Calculated properties

## near-interfacial O_i defect in an a-Al2O3/a-InGa3Zn2O8 stack, position 5.8 Å into a-InGa3Zn2O8 from interface 1, 1 O nearest neighbours at charge +2, 1 Ga + 2 In + 1 Zn nearest neighbours at charge -2
TASK results
remark: one site in one model; the glass itself may hold the carrier; the same calculation in HSE06 missed its lab check
(+2/+1) charge transition level above the VBM of amorphous InGa3Zn2O8: 0.30 eV

## an O vacancy with added N near the interface of amorphous HfO2 on amorphous InGa3Zn2O8, 1.4 Å into the amorphous InGa3Zn2O8 from interface 1
TASK results
remark: one site in one model; a metastable level in HSE06; the glass itself may hold the carrier; the defect moves or rebonds away from this site; a nearby site is lower; a lower state of another sort isn't counted; includes a wider rearrangement of the stack; an unsure charge correction; the same calculation in HSE06 missed its lab check
(+3/+2) charge transition level above the VBM of amorphous InGa3Zn2O8: 2.55 eV